Computed values

1. clean NiSi(010) surface (indexed in Pnma with b as the shortest axis), W atom (bonded to O and 4 Cl, and to Si and Ni of the surface) of intact adsorbed WOCl4, 0.89 nm⁻² coverage: r²SCAN+rVV10 (remark: the thin slab distorts; the surface is metastable, as it has a lower form; at best metastable, as a reacted form is lower) interatomic distance between bonded W and O atoms 1.82 Å, shortest W-Cl bond distance 2.31 Å, distance from W to its farthest bonded Cl neighbor 2.61 Å, adsorbate–surface W–Si bond length 2.52 Å, adsorbate–surface W–Ni bond length 2.71 Å, vertical offset Δz from the highest non-H atom of the pre-adsorption surface 2.0 Å